First-principles data

Bi4TeSe3 [#166], (0001) biaxial strain, ε = -1%; DFT-PBEsol; average DOS within approximately ±0.2 eV of the Fermi level 0.543 states/eV per atom; E_strained − E_unstrained 1.581 meV atom⁻¹; average in-plane stress (tensile positive) -0.867 GPa
CaCrMoO6 [#149]; LAK; average DOS within approximately ±0.2 eV of the Fermi level 0.428 states/eV per atom; degree of spin polarisation around EF 100 %; highest spin moment of any atom 2.123 μ_B
TaMo [#65]; DFT (LDA); average DOS within approximately ±0.2 eV of the Fermi level 0.629 states/eV per atom; mean magnitude of the group velocity on the Fermi surface 7.350 10⁵ m/s
bcc Fe [Im-3m]; DFT-PBE; average DOS within approximately ±0.2 eV of the Fermi level 0.966 states/eV per atom; mean magnitude of the group velocity on the Fermi surface 3.995 10⁵ m/s; degree of spin polarisation around EF 46.25 %; polycrystalline shear modulus in the Voigt-Reuss-Hill approximation 83.95 GPa; E_VRH 220.5 GPa; C11 286.2 GPa [experiment: shear modulus = 80 GPa (average value for common material), Young's modulus = 207 GPa (ingot iron), C11 = 237 GPa (α, bcc, single crystal, 298 K)]
TaNb3P4 [#6]; AM05; average DOS within approximately ±0.2 eV of the Fermi level 0.704 states/eV per atom
alpha-magnesium; revPBE; average DOS within approximately ±0.2 eV of the Fermi level 0.404 states/eV per atom; mean magnitude of the group velocity on the Fermi surface 9.360 10⁵ m/s; polycrystalline shear modulus in the Voigt-Reuss-Hill approximation 20.08 GPa; E_VRH 50.81 GPa; C11 59.92 GPa; C12 24.07 GPa [experiment: shear modulus = 16.7 GPa (polycrystal), Young's modulus = 44.8 GPa (cast), C11 = 59.2 GPa (hexagonal, single crystal, 298 K, adiabatic), C12 = 26.2 GPa (hexagonal, single crystal, 293 K, ultrasonic)]
CoVO4 [#65], (100) biaxial strain, ε = +2%; DFT (LDA); average DOS within approximately ±0.2 eV of the Fermi level 0.584 states/eV per atom
La2Pd2Pb [P4/mbm]; rSCAN; average DOS within approximately ±0.2 eV of the Fermi level 0.594 states/eV per atom
TaTiGe2Si2 [#22]; LAK; average DOS within approximately ±0.2 eV of the Fermi level 0.273 states/eV per atom
Cr2OTeI2 [#25]; r²SCAN+rVV10; average DOS within approximately ±0.2 eV of the Fermi level 0.457 states/eV per atom; degree of spin polarisation around EF 84.28 %; highest spin moment of any atom 3.536 μ_B
Mg6Zn2AlN [#123]; PBE+D3 (remark: doubtful); average DOS within approximately ±0.2 eV of the Fermi level 0.459 states/eV per atom
rock-salt NbC [Fm-3m]; DFT-PBEsol; average DOS within approximately ±0.2 eV of the Fermi level 0.360 states/eV per atom; mean magnitude of the group velocity on the Fermi surface 8.210 10⁵ m/s
GeMoCSn [#25]; DFT (LDA); average DOS within approximately ±0.2 eV of the Fermi level 0.501 states/eV per atom; mean magnitude of the group velocity on the Fermi surface 4.494 10⁵ m/s
ThFe2 [#227], under an applied pressure of 12 GPa; DFT-PBEsol; average DOS within approximately ±0.2 eV of the Fermi level 1.409 states/eV per atom; degree of spin polarisation around EF -48.15 %; highest spin moment of any atom 1.347 μ_B
rocksalt hafnium carbide; DFT-PBEsol; average DOS within approximately ±0.2 eV of the Fermi level 0.144 states/eV per atom; direction-averaged Drude plasma frequency 3.541 eV; direction-averaged resistivity scaling figure of merit (ρ0λ) 27.13 10⁻¹⁶ Ω m²
Hf2BO [#166]; TPSS; average DOS within approximately ±0.2 eV of the Fermi level 0.303 states/eV per atom; mean magnitude of the group velocity on the Fermi surface 6.565 10⁵ m/s